At the PBEsol ΔSCF on r²SCAN+rVV10 geometries level, a Si atom (in Cl2HO3Si; bonded to O and 2 Cl, and to O of the surface) of the adsorbed product of the step O-SiHCl2* + O3 → O-SiCl2(OOOH)* (earlier: SiHCl3 binds at O-H and loses Cl as HCl) on α-cristobalite SiO2(101) with 4.9 single silanols per nm² (coverage 0.61 per nm²) (remark: its lab check passed, but had no case like this; the product may have lower forms) shows an EB(Si 2p3/2) (adsorbate-free surface E_vac = 0, calibrated to one experimental line) of 108.88 eV and a ΔBE(Si 2p3/2) vs. the substrate peak of 0.48 eV.

According to r²SCAN with a full core hole, an O atom (neighbours Zn at 1.96 Å (which has 4 O), In at 2.11 Å (5 O), In at 2.19 Å (6 O), In at 2.22 Å (6 O)) in amorphous InZnO_x (In/Zn = 5/1) (defect-free, quenched sample 3, 1 eV broadening, energy scale calibrated to ZnO's measured peak) (remark: such values missed their lab check; a learned potential made the glass) has an E_onset (O K-edge, σ = 0.25 Mb) of 532.02 eV, a center of gravity of the O K-edge absorption from 528 to 548 eV of 538.29 eV, an O K-edge XAS peak position (1st of 3 peaks) of 534.3 eV, an O K-edge absorption peak energy (2nd of 3 peaks) of 536.7 eV and an O K-edge XANES peak position (peak 3 of 3) of 538.6 eV.

At the PBEsol on HSE06 geometries level, a tantalum–yttrium defect pair (Ta_Hf–Y_Hf) in o-HfO₂ in Pca2₁ (charge -1, spin 1/2, about C1 symmetry, nucleus: Ta with 7 O at 1.95 to 2.29 Å, part of the defect and with the most spin) (remark: the electron may be partly the host's own) shows a Voronoi spin population of the atom of 0.603 electrons.

At the r2SCAN meta-GGA level, one extra Sn atom in cubic NiSi₂ in Fm3̄m (having taken the site of one Si, which it pushed off) shows a partial charge on tin from Bader analysis of 0.56 e, a μ(Sn) of 0 μ_B, an Ω_rel of 30.1 Å³, a closest Sn-Ni contact of 2.49 Å and a closest Sn-Si contact of 2.76 Å.

According to HSE06 hybrid DFT, Se on N's site in β-Si3N4 in P63/m (charge -2, spin 1/2, on the N site with 3 Si at a mean 1.74 Å, about C1 symmetry, nucleus: Si with 3 N at 1.79 to 1.86 Å, 1 Se at 2.36 Å and 1 Si at 2.45 Å, 2.99 Å from the atom with the most spin) (remark: this charge is never the stable one; the isotropic part lacks core polarization) has an isotropic hyperfine interaction with the ²⁹Si nucleus of -126 MHz and an anisotropic HF interaction constant b for ²⁹Si (defined by A∥ = a + 2b) of -10.0 MHz.

According to DD-PBE0 on HSE06 geometries, a niobium–fluorine defect pair (Nb_Zr–Fᵢ) in monoclinic ZrO₂ in P2₁/c (charge +1, spin 1/2, about C1 symmetry, nucleus: Zr with 7 O at 2.05 to 2.28 Å, 4.27 Å from the atom with the most spin) (remark: a lower, rearranged state exists; the isotropic part is numerically unsure by about 3 MHz; the isotropic part lacks core polarization) has a ⁹¹Zr Fermi contact term A_iso of -9.09 MHz.

According to binary-encounter-Bethe (BEB) theory on G0W0 levels//ωB97X-D3(BJ), gaseous MoCl2Br3 (name: tribromodichloromolybdenum) (remark: not checked against measurements) has a total EI cross section (70 eV) of 24.8 Å², a total EI cross section (100 eV) of 23.4 Å², a total EI cross section (200 eV) of 17.7 Å², a total EI cross section (500 eV) of 10.0 Å² and a total EI cross section (1000 eV) of 5.99 Å².

At the r²SCAN on PBEsol geometries level, Ta solute substituting for Ag at the edge dislocation with Burgers vector 1/2⟨110⟩ in cubic Ag in Fm3̄m (Burgers vector 1/2⟨110⟩, line along ⟨112⟩, glide plane (111), one defect per 9.9 Å of line) (remark: this method missed its lab check; only the best place tried, as it's hardly bound or is repelled) shows a dislocation binding energy Eb (Eb > 0 means attraction) of -0.01 eV.

According to optB86b-vdW, a bilayer of BiTeCl (Cl-Bi-Te from the bottom) on BiTeCl (Te-Bi-Cl from the bottom) in AbC AcB stacking (sites lettered from the bottom, anions in capitals) (remark: not checked against measurements) has an E_VBM − E_vac (top side) of -5.952 eV and a conduction band edge with respect to the vacuum level above the slab of -4.214 eV.

At the optB86b-vdW level, a bilayer of H-WSeTe (Se-W-Te from the bottom) on H-WSeTe (Te-W-Se from the bottom) in AbA BcB stacking (sites lettered from the bottom, anions in capitals) (remark: not checked against measurements; sensitive to the choice of valence shells) shows a vdW gap d_vdW (atomic plane to atomic plane) of 3.115 Å.

At the r2SCAN meta-GGA level, O interstitial near the amorphous Al₂O₃/amorphous In₃GaZn₂O₈ interface (2.9 Å into the amorphous Al2O3 from interface 2, bonded to 2 Al + 1 In at charge +2, bonded to 2 Al + 1 Zn at charge -2, Fermi level at the VBM of amorphous In3GaZn2O8, against O2 molecules) (remark: one site in one model; its depth differs with its charge; not checked against measurements) shows a formation energy (q = -1) of 1.99 eV.

According to PBE0-D3(BJ)/SMD//B3LYP-D4, the SiF₃-Si(GeH₃)₃ SiGe cluster model with its Si-Si bond oxidized by peroxyacetic acid in aqueous solution (3 further explicit waters, etchant at 1 mol/L, multistep oxidation) (remark: this method missed its lab check; the change with temperature is unreliable) has a log10 of the reaction rate per bond in 1/s from the Eyring equation at 80 °C with 1 M etchant of 5.0.

At the transition-state theory on r²SCAN+rVV10 level, the reaction Al-O + HBr → Al-Br + H-O of one molecule with one Al-O bond in amorphous-phase Al₂SiO₅ (at one 2.09 Å bond picked for a low transition state, with the attacked Al bonded to 5 O, and the leaving O to 1 Si and 2 Al at angles of 92° and 132° to the bond) (remark: not checked against measurements; a learned potential made the glass; no tunnelling or back reaction) shows a log10 of the frequency factor in s⁻¹ at 25 °C, zero-point term included of 12.7, a log10 of the frequency factor in s⁻¹ at 400 °C, zero-point term included of 12.5 and a log10 of the frequency factor in s⁻¹ at 900 °C, zero-point term included of 12.4.

According to r²SCAN-D4/SMD//B3LYP-D4, the aqueous cleavage of the Si-N bond of SiF3-N(SiH3)2 (a cluster model of silicon nitride) by F⁻ with NH4⁺ (3 further explicit waters, etchant at 1 mol/L, its parts already together, associative path) (remark: this method missed its lab check; the change with temperature is unreliable; ωB97M-V's Si-N barriers are far below those from measured etch rates) has a log10(k_Eyring/s⁻¹) per bond at 80 °C with 1 mol/L pre-associated etchant of 7.8.

According to rev-vdW-DF2//r²SCAN+rVV10, the reaction CH3* + H* → CH2* + H2(g) (elimination from an adsorbed fragment; the group's H leaves with the other site's H) at two neighbouring top atoms (In-CH3 and In-H) on InN(0001) with co-adsorbed H on surrounding sites (H on three top atoms in four, 1.30 nm² cell) (remark: not checked against measurements) has an activation energy barrier (Ea) of 2.11 eV and an energy barrier of the reverse surface reaction, from adsorbed products of 0.77 eV.

At the HSE06 hybrid DFT level, N on O's site in cubic Y2O3 in Ia-3 (net spin 1 μB at charge 0 and 0 μB at charge -1) (remark: the host also self-traps holes; such energies were too low in their lab check) shows a vertical optical emission energy, defect to valence band, charge -1 before capture of 1.37 eV and a vertical valence-band-to-defect transition energy, initial charge 0 of 3.53 eV.